First-principles data

1. Pb2ZrTiO6 in R3m, Ir on Ti's site: r2SCAN with HSE06 band edges (remark: spin-orbit coupling matters here, and is left out; less sure for a partly filled d or f shell; the host's gap is unsure) transition level above valence band (-1/-5) 3.14 eV, transition level below conduction band (-1/-5) 0.74 eV
2. alpha-alumina in R-3c, Cl-on-O substitution next to an Al monovacancy (ClO–VAl), in its lowest form at each charge: r²SCAN (remark: the spin is unsure; not checked against measurements) transition level above valence band (0/-1) 0.67 eV, pressure coefficient of the transition level's height above the valence band (0/-1) 4 meV/GPa, pressure coefficient of the transition level's depth below the conduction band (0/-1) 46 meV/GPa
3. aluminum nitride (AlN), Pd-on-Al substitution (PdAl), net spin 2 μB at charge -1 and 1 μB at charge -2: HISS (remark: this method missed its lab check) transition level above valence band (-1/-2) 3.92 eV, transition level below conduction band (-1/-2) 2.69 eV
4. hafnon (hafnium silicate), Fe-on-Hf substitution (FeHf), in its lowest form at each charge: HSE06 (remark: the spin is unsure; not checked against measurements) transition level above valence band (0/-1) 0.64 eV, pressure coefficient of the transition level's height above the valence band (0/-1) -3 meV/GPa, pressure coefficient of the transition level's depth below the conduction band (0/-1) 28 meV/GPa